{"formula": "orthorhombic Cs2PdP2", "sg": "Cmcm, #63", "xc": "r²SCAN+rVV10", "static dielectric constant κ": 11.2}
{"formula": "orthorhombic K2Na(BF4)3", "sg": "P2_12_12_1, #19", "xc": "r²SCAN+rVV10", "static dielectric constant κ": 3.6}